a mean-field microkinetic model on r2SCAN+rVV10//rev-vdW-DF2 (worse than guessing on published processes) predicts that non-plasma ALD of iridium on (211)-oriented iridium with NH₃ dosed after each (MeCp)Ir(CHD) pulse (doses: 10 Pa for 2 s then 100 Pa for 10 s, with 5 s purges, chd: 1,3-cyclohexadiene) (remark: this model missed its lab check; every site acts as a step edge in the model; the precursor already loosens a ligand as it lands; the model has no sink for the precursor's carbon, so any that stays limits growth; unlimited, CVD-like growth from an endless supply of gas, with solid C favoured; may be a numerical spike) has a net per-cycle Ir growth at 200 °C of 0.27 atoms/nm².